A Sc-for-Hf substitution next to an Y-for-Hf substitution (Sc_Hf–Y_Hf) in HZO (HfZrO4) [Pc, no. 7] (polar orthorhombic phase, Hf and Zr in alternate (001) planes, charge -1, spin 1/2, about C1 symmetry, nucleus: Hf with 7 O at 2.08 to 2.23 Å, 3.58 Å from the atom with the most spin) was studied in HSE06 hybrid DFT (remark: this charge is never the stable one; the isotropic part lacks core polarization), where its isotropic ¹⁷⁷Hf hyperfine coupling a equals -12.8 MHz and its axial ¹⁷⁷Hf hyperfine coupling b (A∥ = a + 2b) equals -0.29 MHz.

Ba on Hf's site next to Ta on Hf's site in monoclinic HfO2 [P21/c] (charge -2, spin 1/2, about C1 symmetry, nucleus: Hf with 7 O at 2.04 to 2.23 Å, 3.38 Å from the atom with the most spin) was studied in r2SCAN on HSE06 geometries (remark: hardly checked against measurements for such a metal; the isotropic part lacks core polarization), where its isotropic ¹⁷⁷Hf hyperfine coupling a equals 20.0 MHz and its axial ¹⁷⁷Hf hyperfine coupling b (A∥ = a + 2b) equals -0.30 MHz.